Formula & Space group & Method & Polycrystalline longitudinal sound velocity [km s⁻¹] & Transverse wave speed c$_{T}$ in a polycrystalline solid [km s⁻¹] & Debye temperature Θ$_{D}$ from the average sound velocity [K] \\
\hline
InGa3Al2N6 & Pmm2 & GGA-PBEsol & 7.527 & 4.211 & 615.4 \\
Au2Al2Se3S & P1 & GGA-PBEsol & 3.820 & 1.943 & 236.1 \\